DFT results

Calculations on the (100) surface of LaAg2Al2 (space group I4/mmm) (6.7 Å film) with DFT-HSE06 yield an electronic DOS in a window of about ±0.2 eV centered on the Fermi energy of 0.561 states/eV per atom.
With DFT (LDA), we obtain for In<sub>5</sub>N<sub>2</sub>PAs<sub>2</sub> (space group Imm2) an electronic DOS in a window of about ±0.4 eV centered on the Fermi energy of 0.054 states/eV per atom.